Calculated properties

With OFR2, we obtain for Sn4NbS6Se4 in P3m1 an electronic DOS in a window of about ±0.4 eV centered on the Fermi energy of 0.176 states/eV per atom.

Calculations on a Nb substitutional on Ta in TaZr3S8 in R-3m (1 in every 4 substituted) with rVV10 yield an electronic DOS in a window of about ±0.4 eV centered on the Fermi energy of 0.342 states/eV per atom.

Calculations on Al3AgLa12 in P4/mmm with r2SCAN+SOC yield an electronic DOS in a window of about ±0.4 eV centered on the Fermi energy of 1.182 states/eV per atom.

Calculations on a neutral Co vacancy in TiTaCo2 in P4/mmm (32-atom cell) with PBEsol yield an electronic DOS in a window of about ±0.4 eV centered on the Fermi energy of 0.870 states/eV per atom.

Calculations on a Zn substitutional on Fe in Cu2RhFe in I-4m2 (1 in every 8 substituted) with r2SCAN yield an electronic DOS in a window of about ±0.4 eV centered on the Fermi energy of 0.482 states/eV per atom, a spin polarisation in the vicinity of the Fermi level of -34.74 %, a net spin magnetization integrated over the cell of 27.7 μB and a largest atomic spin magnetic moment of 3.319 μB.

With r2SCAN+rVV10, we obtain for a neutral Ge antisite on the Ni site in RuNiBaGe2 in I-4m2 (25-atom supercell) an electronic DOS in a window of about ±0.4 eV centered on the Fermi energy of 0.505 states/eV per atom.

With r2SCAN, we obtain for a Ga substitutional on Sn in Sn4AgAu in C2/m (1 in every 16 substituted) an electronic DOS in a window of about ±0.4 eV centered on the Fermi energy of 0.386 states/eV per atom.

With LDA, we obtain for GaCoFeSi in F-43m an electronic DOS in a window of about ±0.4 eV centered on the Fermi energy of 0.605 states/eV per atom.

Calculations on Mo5Ta3 in R3m with HSE06 yield an electronic DOS in a window of about ±0.4 eV centered on the Fermi energy of 0.506 states/eV per atom.

With HSE12s, we obtain for Mo2W5Nb in C2/m an electronic DOS in a window of about ±0.4 eV centered on the Fermi energy of 0.355 states/eV per atom.

With r2SCAN+rVV10, we obtain for a Co substitutional on vanadium in A15 PdV3 (1 in every 24 substituted) an electronic DOS in a window of about ±0.4 eV centered on the Fermi energy of 1.230 states/eV per atom.

With N12, we obtain for a Mg substitutional on In in InPd2Sb in P-6m2 (1 in every 8 substituted) an electronic DOS in a window of about ±0.4 eV centered on the Fermi energy of 0.493 states/eV per atom.